Crystal & Symmetry & System & Method & Remark & Result \\
\hline
triclinic Au2HPS4 & P1 & under biaxial strain of +1% in the (001) plane & SOGGA11-X & - & calculated band gap 4.91 eV \\
triclinic Al6AsP3Sb2 & P1 & - & HSE12s & - & calculated band gap 1.33 eV \\
rhombohedral SnGeSeTe & R3m & external pressure of 1.5 GPa & r²SCAN+SOC & - & average volume per atom 26.9 A^3/atom \\
tetragonal silver gallium selenide (AgGaSe2) & P-4m2 & - & SevenNet-l3i5 (machine-learned potential) & - & lowest optical phonon frequency at Γ (imaginary shown as negative) 39.88 cm-1 \\
MgCN2 & C2/m & - & HSEsol & - & calculated band gap 4.97 eV \\
cubic Sr2LaFeO6 & Fm-3m & - & EV93 & not the ground state & max. atomic spin moment m_s 2.495 μB \\
trigonal Cd3Hg2Zn3S8 & P3m1 & under biaxial strain of -1% in the (0001) plane & PET-MAD-S 1.6+D3(BJ) (machine-learned potential) & without LO-TO splitting & highest phonon wavenumber at q = 0 (without LO–TO splitting) 345 cm-1 \\
L12 Fe3Ga & - & - & MS-B86bl & - & formation energy -0.20 eV atom⁻¹ \\